We ran r²SCAN on As substituting for Sn in SnGe5 in Cm (1 in 6) (remark: doubtful) and found that its energy of substitution is 0.35 eV.
When Si substituting for Ga (8-fold site) in monoclinic Au-Ga-Sn compound Au₈Ga₃Sn₂ in C2/m, #12 (1 in 6) is calculated with r²SCAN, the energy of substitution is 0.74 eV.
When Os substituting for Ru in tetragonal MgRu₂Ge₂ (magnesium ruthenium germanide) in I4/mmm, #139 (1 in 10) is calculated with SOGGA (remark: doubtful: it includes the strain energy of another functional's geometry), the energy of substitution is 0.74 eV.
We ran r²SCAN on Zr substituting for Ti in C11b Ti₂Pd (1 in 18) and found that its energy of substitution is 0.20 eV.
We ran SevenNet-l3i5 (machine-learned potential) on Si substituting for C (next to 3 Hf and 3 Zr) in rhombohedral Hf₃ZrC₂N₂ in R3m, #160 (1 in 8) and found that its energy of substitution is 2.90 eV.
When Sb substituting for Te (site 1 of 3) in a sheet of Pt₄S₂Se₃Te₃ (1 in 6) is calculated with PET-OMAD-S (machine-learned potential) (remark: doubtful: it includes the strain energy of another functional's geometry), the energy of substitution is -0.19 eV.
When Sc substituting for Ti in tetragonal Ti-Ir-Ga compound TiIr₂Ga in P4/mmm, #123 (1 in 8) is calculated with PBEsol, the energy of substitution is -0.57 eV.
We ran vdW-DF2 on Fe substituting for vanadium in orthorhombic SrV₂O₅ (strontium vanadium oxide) in Pmmn, #59 (1 in 8) (remark: doubtful: it includes the strain energy of another functional's geometry) and found that its energy of substitution is 3.44 eV.
When Ca substituting for Mg in MgRhPdZn in F-43m (1 in 8) is calculated with r²SCAN (remark: doubtful), the energy of substitution is 0.93 eV.
When Mn substituting for Nb in Nb3Rh in Pm-3n (1 in 24) is calculated with PBEsol, the energy of substitution is 0.54 eV.
When Ce substituting for Ca in orthorhombic calcium titanate (1 in 8) is calculated with TM (remark: doubtful: it includes the strain energy of another functional's geometry), the energy of substitution is -0.70 eV.
When I substituting for Te in hexagonal HfZrCTe in P6₃mc, #186 (1 in 8) is calculated with r²SCAN (remark: doubtful), the energy of substitution is 0.99 eV.